crystal & symmetry & system & theory & remark & result \\
\hline
reaction Al(dmap)* → Al* + dmap* on Al/Ni-terminated NiAl(110) & - & dmap: 1-dimethylamino-2-propoxide & RPBE//rev-vdW-DF2 & this method puts whole depositions too far uphill & ΔE_rxn (species adsorbed separately) 1.87 eV \\
gas-phase abstraction Al(CH3CH(CH3)O)(CH3)2 + OH → Al(CH3CH(CH3)O)(CH2)(CH3) + H2O & - & - & transition-state theory with Eckart tunneling on PW6B95-D3(BJ)//ωB97X-D3(BJ) & in ωB97M-V at 300 °C it's limited by collisions, so only an upper bound; overstated, as the saddle lies below the reactants; the pair may be trapped as a complex & common logarithm of the high-pressure limiting rate coefficient in cm³ molecule⁻¹ s⁻¹ at 100 °C -9.2; common logarithm of the high-pressure limiting rate coefficient in cm³ molecule⁻¹ s⁻¹ at 200 °C -9.2; common logarithm of the high-pressure limiting rate coefficient in cm³ molecule⁻¹ s⁻¹ at 300 °C -9.1; common logarithm of the high-pressure limiting rate coefficient in cm³ molecule⁻¹ s⁻¹ at 400 °C -9.1 \\
the gas-phase dissociative electron attachment e⁻ + W(CF3)Cl5 → W(CF3)Cl4⁻ + Cl & - & - & ωB97M-V//ωB97X-D3(BJ) & not checked against measurements; far from the other functionals & 0 K thermochemical limit for the reaction -1.88 eV \\
adsorbed CHNH2 on the Si-terminated (011) facet of PtSi (axes chosen so that b < a < c) & - & - & RPBE//rev-vdW-DF2 & the same calculation in rev-vdW-DF2 missed its lab check & energy of formation from CH4(g), NH3(g) and H2(g) 1.57 eV \\
beta-Si3N4 (0001) with 6.0 OH and 6.0 NH groups per nm² & - & reaction O-H* + HfCl4 → O-HfCl3* + HCl, 1.50 nm² cell, gas at 10 Pa & transition-state theory on ωB97M-V//r²SCAN+rVV10 & r2SCAN+rVV10 missed its lab check on sticking probabilities; a lower path may exist; includes a surface proton's move; the slab has a lower form & Arrhenius activation energy of the reaction from the adsorbed state at 250 °C 1.59 eV; common logarithm of the forward reaction rate coefficient (per second, from the adsorbed state) at 250 °C -3.0 \\
Ba-doped tetragonal (P42/nmc) Hf0.5Zr0.5O2 with Ba on 3.12% of cation sites and compensating vacancies on 1.56% of O sites & - & clamped to the polar phase's (001) plane at 0% biaxial strain, in its own lowest orientation, one quasi-random Zr16Hf15BaO63 cell & DFT (LDA) & the same calculation in r2SCAN+rVV10 missed its lab check; the tetragonal cell is distorted, and is tetragonal only on average & mean static relative permittivity at constant strain 32.9; clamped static out-of-plane κ for a fourfold axis lying in the film plane 34.4; lowest principal static dielectric constant at constant strain 29.3; median principal value of the static relative permittivity tensor, constant strain 32.9; highest principal component of the static clamped-strain permittivity 36.3 \\
Cl_O in an amorphous-SiO2 stack between Ru(0001) electrodes carrying 1.1×10¹⁴ additional O per cm² & - & 9.8 Å from the electrode's outer plane at interface 2, in the amorphous SiO2, at a site bonded to 2 Si, 10.5×10¹³ per cm² & LAK & one site in one model; the defect moves or rebonds away from this site; another charge is nearly as low & defect charge state with E_F aligned to the electrode Fermi level 0.00 e; Bader electron transfer from the defect to the electrode -0.01; Bader charge of the Cl atom -0.79 e \\
bare (110)-oriented tungsten surface & - & ordered monolayer of the sulfonic acid C10H5F17O3S (R-SO3H → RSO3* + ½ H2, R = 1H,1H,2H,2H-perfluorodecyl), 2.36 molecules per nm², 1 per cell & r²SCAN+rVV10 on rev-vdW-DF2 geometries & not checked against measurements & ΔE_rxn per molecule (vs uncoated surface + gas, negative if favourable) -3.35 eV; bare-surface work function Φ_0 5.01 eV \\
amorphous form of InGaZnO4 & - & O atom (bonded to 1 Ga and 2 Zn; 3.93 Å from the defect) at interstitial H (charge +1; as a hydroxyl; nearest metals Zn at 2.3 Å, Zn at 2.3 Å, Zn at 2.5 Å, In at 2.6 Å and Ga at 2.9 Å) & LAK on r²SCAN geometries & such values missed their lab check; a learned potential made the glass; the sign means little, as η is near 1 & C_Q(¹⁷O) -2.85 MHz \\
first transition state in the aqueous cleavage of the Si-C bond of Si(CH2SiH3)2(OH)-CH2SiH3 (a cluster model of SiC or SiCO) by acid hydrolysis with H3O⁺ & - & 3 further explicit waters, etchant at 1 mol/L, dissociative path; at this point: H transfer & ωB97M-V/SMD//B3LYP-D4 & - & Wiberg index of the scissile Si–C bond to the leaving group 0.56; net atomic charge of the silicon centre from intrinsic atomic orbitals 1.63 e; intrinsic atomic orbital (IAO) charge of the departing carbon -1.10 e \\
Nb5Ge3B & P63/mcm & r2SCAN structure & DFT (r2SCAN) & - & product of bulk resistivity and electron mean free path for current along a, with constant mean free path 18.0 ×10⁻¹⁶ Ω m²; (ρ₀λ)_c, constant mean free path 13.2 ×10⁻¹⁶ Ω m²; ratio λ/⟨σ⟩ of mean free path to direction-averaged conductivity (constant λ) 16.0 ×10⁻¹⁶ Ω m² \\
monoclinic HfO2 & P21/c & W on Hf's site, net spin 1 μB at charge +1 and 2 μB at charge 0 & hybrid DFT (HSE06) & the host also self-traps holes; such barriers missed their lab check, and real ones can be far lower & Marcus barrier for valence-band hole capture by the 0 charge state 1.59 eV \\
wurtzite Al0.67Sc0.33N doped with 4.17% In on the cation sites & - & stress-free, one quasi-random Al30Sc16In2N48 cell & DFT (r2SCAN) & not checked against measurements & lattice constant a 3.280 Å; c-axis length 5.048 Å \\
wurtzite GaN & - & S_N, charge +1, no free-carrier scattering, 1e20 defects/cm³ & HSE06 (partly with r²SCAN force constants) + T-matrix and Boltzmann transport & the same calculation in r2SCAN missed its lab check on dopants that give free carriers; the defect's scattering is probably a little low & mean phonon-defect scattering rate at 1 THz (force-constant perturbation only) 0.016 ns⁻¹; mean phonon-defect scattering rate at 1.5 THz (force-constant perturbation only) 0.092 ns⁻¹; mean phonon-defect scattering rate at 2 THz (force-constant perturbation only) 0.37 ns⁻¹; mean phonon-defect scattering rate at 3 THz (force-constant perturbation only) 4.1 ns⁻¹; mean phonon-defect scattering rate at 4 THz (force-constant perturbation only) 58 ns⁻¹; mean phonon-defect scattering rate at 6 THz (force-constant perturbation only) 40 ns⁻¹ \\
bare Cu(100) & - & ordered monolayer of the phosphonic acid C4H11O3P (R-PO(OH)2 → RPO3* + H2, R = butyl), 4.51 molecules per nm², 2 per cell & r²SCAN+rVV10 on rev-vdW-DF2 geometries & this kind of calculation missed its lab check; such changes were mostly too negative & work function difference (coated minus uncoated) 0.06 eV \\
gas-phase dissociative electron attachment e⁻ + ZnH(NMe2) → ZnH + NMe2⁻ & - & - & B2GP-PLYP-D3(BJ)//ωB97X-D3(BJ) & not checked against measurements & 0 K thermochemical limit for the reaction 2.54 eV \\
HfSi & Pnma & 0.2 at.% excess Si & RPBE + transition-state theory with r²SCAN vibrations & the same calculation in r2SCAN missed its lab check on diffusion in compounds; a lower path may exist & local Arrhenius slope at 300 °C, as an activation energy, of the net-transport (not tracer) diffusivity of Hf in the a direction 4.12 eV; log₁₀ of the a-axis Hf diffusivity for net mass transport (not the tracer diffusivity) in cm²/s at 100 °C -58.7; log₁₀ of the a-axis Hf diffusivity for net mass transport (not the tracer diffusivity) in cm²/s at 300 °C -39.5; log₁₀ of the a-axis Hf diffusivity for net mass transport (not the tracer diffusivity) in cm²/s at 400 °C -34.1 \\
amorphous In-Ga-Zn oxide (In:Ga:Zn = 4:2:3) & - & O atom (bonded to 1 In and 3 Zn; 2.87 Å from the defect) at interstitial H (charge -1; as a hydroxyl; nearest metals Zn at 2.7 Å, Ga at 2.7 Å, Zn at 2.7 Å, In at 2.8 Å and In at 3.0 Å) & HSE06 on r²SCAN geometries & such values missed their lab check; a learned potential made the glass; metals trap two of the electrons, and in HSE06 such forms are almost never as stable as charge +1; includes a lasting rearrangement of the glass & C_Q(¹⁷O) 2.37 MHz \\
CH3C adlayer on the Ru/Si-terminated RuSi(110) surface (CsCl structure) & - & 0.97 nm² cell & RPBE//rev-vdW-DF2 & not checked against measurements & average formation energy per adsorbate with respect to CH4 and H2 gases, 1.0 adsorbates/nm² 2.69 eV; average formation energy per adsorbate with respect to CH4 and H2 gases, 2.1 adsorbates/nm² 2.69 eV; average formation energy per adsorbate with respect to CH4 and H2 gases, 3.1 adsorbates/nm² 2.74 eV; average formation energy per adsorbate with respect to CH4 and H2 gases, 6.2 adsorbates/nm² 2.81 eV; average formation energy per adsorbate with respect to CH4 and H2 gases, 7.2 adsorbates/nm² 2.87 eV; average formation energy per adsorbate with respect to CH4 and H2 gases, 8.2 adsorbates/nm² 3.04 eV \\
originally adsorbate-free bixbyite Y2O3(111) following oxygen-to-chlorine exchange (6.2 O removed per nm², 2 Cl added per O removed) & - & reaction O(surface) + 2 HCl(g) → 2 Cl(surface) + H2O(g), 1.94 nm² cell & RPBE//r²SCAN+rVV10 & not checked against measurements; a rebuilt layer, which a real surface needn't reach & cumulative average reaction energy up to this coverage, starting from zero -1.46 eV; average ΔE of reaction over the coverage range from 4.6 per nm² to the present coverage -0.76 eV \\
neutral B atom interacting with a neutral Re atom in vacuum & - & lowest electronic state found, head-on collision, by centre-of-mass energy & scalar-relativistic Hartree-Fock & not checked against measurements; lacks spin-orbit coupling, which matters here & distance of closest approach at 3 eV 1.481 Å; distance of closest approach at 10 eV 1.282 Å; distance of closest approach at 30 eV 1.070 Å; distance of closest approach at 100 eV 0.828 Å; distance of closest approach at 300 eV 0.618 Å \\
clean TiN(100) & - & reaction aniline → NHPh* + H* (by N-H scission, with the H going to the surface's N), 1.16 nm² cell, gas at 10 Pa & transition-state theory on rev-vdW-DF2//r²SCAN+rVV10 & this method missed its lab check on sticking probabilities; the product can fall back, so it assumes a further step that takes 1 s; with estimated vibrations & log₁₀ of the net reaction rate per surface site (s⁻¹) at 150 °C, side reactions ignored -8.7; log₁₀ of the net reaction rate per surface site (s⁻¹) at 250 °C, side reactions ignored -9.6; log₁₀ of the net reaction rate per surface site (s⁻¹) at 350 °C, side reactions ignored -10.3; log₁₀ of the net reaction rate per surface site (s⁻¹) at 450 °C, side reactions ignored -10.7 \\
neutral Ca atom interacting with a neutral Ni atom in vacuum & - & lowest electronic state found, the interaction energy over the bare nuclei's repulsion & scalar-relativistic r²SCAN & not checked against measurements & screening function φ(1.8 Å) -0.000287; screening function φ(2 Å) -0.000427 \\
a-GaZnO (Ga:Zn = 1:5) & - & O atom (bonded to 2 Ga and 2 Zn at 1.86 to 2.06 Å), defect-free, quenched sample 2 & HSE06 on r²SCAN geometries & such values missed their lab check; a learned potential made the glass & C_Q(¹⁷O) -2.09 MHz \\
loss of the Cl ligand (Al(acac)Cl* → Al(acac)* + Cl*) over Al/Rh-terminated RhAl(110) & - & acac: acetylacetonate & rev-vdW-DF2 & - & r(Al···Cl) of the scissile bond in the transition structure 2.70 Å; rigid-slab imaginary frequency at the first-order saddle point, given as a positive number 56 cm⁻¹; net Bader charge of the adsorbate at the transition state 0.50 e; zero-point energy correction to the forward activation energy 0.02 eV \\
Nb & Im-3m & Ge_Nb & r²SCAN + defect scattering theory & - & dilute-limit defect resistivity per at.% 5.11 μΩ cm per at.% \\
MoCl3 adsorbed on Si-terminated Mo5Si3(110) & - & - & detailed balance with unit sticking on RPBE//rev-vdW-DF2 & the same calculation in rev-vdW-DF2 missed its lab check on binding energies & log₁₀ of the desorption rate coefficient in s⁻¹ at 200 °C -14.8; log₁₀ of the desorption rate coefficient in s⁻¹ at 300 °C -9.0; log₁₀ of the desorption rate coefficient in s⁻¹ at 400 °C -4.9 \\
Si0.5Ge0.5(100)-(2×1), with one F on each dimer atom & - & etch step (*Ge)GeF3 + HF(g) → *GeH + GeF4(g) (HF breaking the last Ge-Ge back bond; once the site has reacted with 2 F2), 1.22 nm² cell & r²SCAN+rVV10 & one random arrangement of the alloy & d_Ge-H (new bond, product) 1.52 Å \\
bare C54-TiSi2(001) & - & reaction [C5H7O2]* + Ru(tmm)(CO)3 → [C5H7O2]Ru(tmm)(CO)2* + CO (Ru(tmm)(CO)3 = tricarbonyl(trimethylenemethane)ruthenium) at a full inhibitor layer of acetylacetone (enol) (bound by Hacac → C5H7O2* + H*; 2.6 per nm²), less one molecule per cell,, 1.57 nm² cell, gas at 10 Pa & transition-state theory on rev-vdW-DF2//r²SCAN+rVV10 & not checked against measurements; an upper limit; from a constrained structure, not a true saddle; the slab has a lower form; the top may be a constrained point on the way into the layer; with estimated vibrations & common logarithm of the forward reaction rate coefficient (per second, from the adsorbed state) at 250 °C -4.8 \\
a-In–Ga–Zn–O with cation ratio In:Ga:Zn = 10:1:1 & - & O atom (bonded to 2 In, 1 Ga and 1 Zn; 2.48 Å from the defect) at interstitial H (charge -1; as a hydroxyl; nearest metals In at 2.6 Å, Ga at 2.7 Å, In at 2.7 Å, In at 2.7 Å and In at 2.8 Å) & LAK on r²SCAN geometries & such values missed their lab check; a learned potential made the glass; it may ionize in a larger cell; metals trap two of the electrons, and in HSE06 such forms are almost never as stable as charge +1 & C_Q(¹⁷O) -2.32 MHz \\
perovskite-phase CaTiO3 & - & (110) film at +2% biaxial strain, space group Pna21, pseudocubic axes a ≤ b & r²SCAN+rVV10 & not checked against measurements & a 3.812 Å; cell length b 3.812 Å; cell length c 3.885 Å; volume per f.u. 56.41 Å3; average cation–anion–cation bond angle between linked octahedra 154.1 deg; maximum deviation of the cell angles from 90° 2.2 deg \\
one V atom on free-standing graphene with a trivacancy & - & where it lands & r²SCAN+rVV10 & this method missed its lab check & vertical distance from the sheet midplane 0.00 Å \\